β-Ti₃Au by DFT (PBEsol) → spin magnetic moment of Ti 0.00 μB
gamma TiAl by r2SCANh → spin magnetic moment of Ti 1.01 μB
Cl1 O1 Ti1 in Pmmn by RPBE (remark: it relaxed far from the starting structure) → spin magnetic moment of Ti 0.35 μB
C14 TiCr₂ by rVV10 → spin magnetic moment of Ti 0.00 μB, spin magnetic moment of Cr 0.00 μB
Ge3 Ti5 in P6₃/mcm by DFT-LDA → spin magnetic moment of Ti 0.00 μB